First-principles data

## Sc2HfZr5N8 (I4/mmm)
DFT-PBEsol results
E_f: -2.04 eV atom⁻¹

## rhombohedral Ni₃Ag₃Sn₂ (R3̄m), (112̄0) face, 4.3 Å thick film
DFT-r2SCAN results
DOS within ~0.2 eV of EF: 0.571 states/eV per atom

## NbMo₂Se₄Te₂, neutral missing Te atom (VTe) in a sheet, 27-atom host supercell
DFT-HSE06 results
DOS within ~0.4 eV of EF: 0.289 states/eV per atom

## tetragonal Nb₅Te₄ (I4/m), Ga on the Nb site (GaNb) (12-fold site), site fraction 1/25
DFT-HSE06 results
substitutional energy: 0.84 eV

## RhNiP (P4/nmm), Au substituting for Ni, 1 in 8
DFT-r2SCAN results
a-axis lattice constant: 3.536 Å
c-axis length: 5.897 Å
doped-site bond distance d_avg, averaged over the 12 nearest neighbours: 2.611 Å
relative change in volume per atom: 3.765 %

## tetragonal MgZnO₂ (P4̄m2), (100) face, 4.9 Å thick film
PBEsol+D3(BJ) results
remark: doubtful: it includes the strain energy of another functional's geometry
surface energy per unit area: 1.57 J/m2

## rhombohedral Zn₂CrAl₃O₈ (R3̄m), Co on the Cr site (CoCr), site fraction 1/4
DFT-r2SCAN results
remark: doubtful: the run may have ended in a false, metastable or unconverged electronic or spin state
M_tot per cell: 13 μ_B
maximum site-projected spin moment: 3.060 μ_B

## Hf5Ge3 (P63/mcm), In substituting for Ge, 1 in 12
DFT-r2SCAN results
a-axis lattice constant: 7.989 Å
c-axis length: 5.556 Å
doped-site bond distance d_avg, averaged over the 11 nearest neighbours: 2.975 Å
relative change in volume per atom: 1.325 %

## Ir2PdGa3 (P4/mmm), (101) surface, 11.2 Å film
DFT-HSE06 results
work function φ: 4.12 eV

## MgCd4Zn3S8 (P3m1), Sb substituting for S (site 5 of 8), 1 in 24
TM results
remark: doubtful: the moment doesn't fit the electron count, so bands are partly filled on this k-mesh
M_tot per cell: 0.748 μ_B
maximum site-projected spin moment: 0.181 μ_B

## hexagonal CsRbY₂Se₄ (P6̄m2), (112̄0) face, 4.2 Å thick film
N12-SX results
calculated bandgap energy: 3.58 eV

## Heusler HfPd₂Al, (110) face, 4.5 Å thick film
DFT-PBEsol results
surface energy per unit area: 1.67 J/m2